First-principles data

Compound & Case & Functional & Remark & Result \\
\hline
splitting of OC(O)CHCO* into co-products CHC(O)O* and CO* on the (100) face of rhodium & - & r2SCAN+rVV10//rev-vdW-DF2 & the same calculation in rev-vdW-DF2 missed its lab check & activation energy (Ea) relative to the adsorbed reactant state 1.09 eV \\
HCOOH* dissociation to CHOH* and O* on the Ir(211) surface with 1.6 preadsorbed EtCp ligands per nm² & 1.82 nm² cell & optB88-vdW//rev-vdW-DF2 & the same calculation in rev-vdW-DF2 missed its lab check on clean surfaces' barriers & activation energy (Ea) relative to the adsorbed reactant state 0.65 eV; activation barrier for the back reaction starting from separately adsorbed products 1.33 eV \\
elementary step SiH4* → SiH3* + H* on Cl-covered Mo(321) with 7.2 preadsorbed Cl atoms per nm² & 1.11 nm² cell & optB88-vdW//rev-vdW-DF2 & the same calculation in rev-vdW-DF2 missed its lab check on clean surfaces' barriers; an adsorbed state may be short-lived; it may split as it lands & activation energy (Ea) relative to the adsorbed reactant state 0.02 eV \\
the reaction HCOOH* → HCO* + OH* on Ru(10-15) precovered with 1.2 dmpd per nm² & 1.69 nm² cell, dmpd: 2,4-dimethylpentadienyl & RPBE//rev-vdW-DF2 & - & activation energy (Ea) relative to the adsorbed reactant state 0.47 eV; activation barrier for the back reaction starting from separately adsorbed products 1.26 eV \\